DFT results

Ag host with Zr solute at T = 550 K | r2SCAN meta-GGA | free energy of segregation to grain boundaries: -0.153 eV | segregation energy at the deepest site: -0.243 eV | volume added per dissolved atom: 4.83 Å³
Al host with Pd solute at T = 500 K | r2SCAN meta-GGA | free energy of segregation to grain boundaries: -0.351 eV | segregation energy at the deepest site: -0.528 eV | volume added per dissolved atom: -3.66 Å³
Al host with Sr solute at T = 500 K | r2SCAN meta-GGA | free energy of segregation to grain boundaries: -1.74 eV | segregation energy at the deepest site: -2.55 eV | volume added per dissolved atom: 25.8 Å³
Ni in Al at 600 K | r2SCAN meta-GGA | free energy of segregation to grain boundaries: -0.637 eV | segregation energy at the deepest site: -0.988 eV | volume added per dissolved atom: -9.05 Å³
Al host with Sn solute at T = 400 K | r2SCAN meta-GGA | free energy of segregation to grain boundaries: -0.669 eV | segregation energy at the deepest site: -0.892 eV | volume added per dissolved atom: 11.1 Å³
Ag host with Sn solute at T = 550 K | r2SCAN meta-GGA | free energy of segregation to grain boundaries: -0.148 eV | segregation energy at the deepest site: -0.277 eV | volume added per dissolved atom: 5.85 Å³